Q: What does GFN1-xTB (tight binding) give for Cu21Si2Ge (Immm) (remark: doubtful: it includes the strain energy of another functional's geometry)?
A: The excess enthalpy over a mechanical mixture of Fm-3m Cu7Si and Fm-3m Cu7Ge is -9.735 meV per atom.